Calculated properties

glassy InGaZnO4, O atom (bonded to 4 In; 3.51 Å from the defect) at interstitial H (charge -1; as a hydroxyl; nearest metals Ga at 2.2 Å, Zn at 2.4 Å, Ga at 2.4 Å, In at 2.9 Å and Ga at 3.0 Å)
functional: r2SCAN
remark: not checked against measurements; a learned potential made the glass; metals trap two of the electrons, and in HSE06 such forms are almost never as stable as charge +1; includes a lasting rearrangement of the glass; without the cell's charged background, about 0.2 eV higher per unit of positive charge; with the core hole its sign may differ
initial-state O 1s core-level binding energy shift relative to the O average in the defect-free film: 0.39 eV
initial-state O 1s core-level binding energy shift relative to the same atom in the defect-free structure: -0.02 eV